Calculated properties

compound & space group & case & functional & remark & result \\
\hline
Li$_{2}$Tl & Cmcm & substitutional Cd on the Tl site, 1/12 substitution & HSEsol & - & density of states within about 0.4 eV of the Fermi energy 0.254 states/eV per atom \\
CaY2Ru & P4/mmm & - & PET-MAD-S 1.6 (machine-learned potential) & - & bulk modulus B 41 GPa \\
Pd$_{8}$AuZn$_{2}$(001) surface & C2/m & thickness t = 11.8 Å & HSE & doubtful: it includes the strain energy of another functional's geometry & surface energy σ 1.5 J/m² \\
LiAg$_{2}$SbS$_{4}$ & I$\bar{4}$ & - & HSE & - & theoretical largest eigenvalue gap in the neighborhood of the Fermi level 1.858 eV; theoretical E$_{gap}$ (HOMO-LUMO) 1.858 eV \\
VCoNi$_{2}$Si$_{5}$(100) surface & Imm2 & thickness t = 7.6 Å & GGA-PBEsol & - & surface energy σ 1.9 J/m² \\
CaLa$_{4}$Se$_{5}$ & I4/m & neutral C at an interstitial site, 30-atom simulation cell, with respect to the elemental phases & PET-MAD-S 1.6 (machine-learned potential) & - & defect formation energy 1.6 eV \\
Ca$_{3}$HfTi$_{2}$Ir$_{3}$Ga$_{3}$ & Imm2 & - & HSE & - & theoretical band gap E$_{g}$ 1.3 eV \\
Mg$_{2}$CdS$_{2}$Se & Cmc2$_{1}$ & - & SCAN & - & median optical transition energy E$_{med}$ 6.771 eV \\
Bi$_{5}$SbSe$_{2}$Te$_{7}$ & Cm & - & PET-OMat-S+D3(BJ) (machine-learned potential) & - & G$_{Hill}$ 18.48 GPa; Young's modulus (Voigt–Reuss–Hill average) 48.00 GPa; Poisson's ratio from the Hill-averaged bulk and shear moduli 0.299 \\
Co$_{3}$Ag & Pmmn & - & r²SCAN & - & volume 13 Å³/atom \\
Mn5Si3-type pentatitanium trisilicide & - & substitutional W on the Ti site (8-fold site), 1/20 substitution & HSE & doubtful: it includes the strain energy of another functional's geometry & substitutional energy 0.6 eV \\
TaNbMo2 & Cmm2 & (010) surface, 4.6 Å film & BEEF-vdW & - & WF 4.7 eV \\
Co$_{4}$ZnGa$_{3}$ & P4/mmm & - & HSE & - & density of states within about 0.2 eV of the Fermi energy 0.193 states/eV per atom \\
NbPd$_{8}$ & - & (100)-oriented film, approximately 8 Å thick, {110} in cubic notation, with platinum replacing the outermost palladium & GGA-PBEsol & - & WF 5.5 eV \\
NbCuAl$_{2}$ & P4/mmm & substitutional Co on the Cu site, 1/8 substitution & r²SCAN & - & density of states within about 0.4 eV of the Fermi energy 0.315 states/eV per atom; spin polarisation in the vicinity of the Fermi level -16.00 %; net spin magnetization integrated over the cell 2.114 μ_B; largest local spin magnetic moment μ$_{spin}$ 1.705 μ_B \\
MgCo$_{2}$BiO$_{6}$ & R3 & neutral Co antisite on the Mg site, supercell of 40 atoms & r²SCAN & - & largest local spin magnetic moment μ$_{spin}$ 2.713 μ_B \\